Computed values

| formula | case | method | remark | energy referenced to the AbbA BaaB stacking configuration [meV per unit cell] | vertical distance between the nearest atomic planes of adjacent layers [angstrom] |
|---|---|---|---|---|---|
| a bilayer of GaSe-type In2SeTe (Se-In-In-Te from the bottom) in AbbA CbbC stacking | sites lettered from the bottom, anions in capitals | optB86b-vdW | not checked against measurements; sensitive to the choice of valence shells | -11.07 | 3.035 |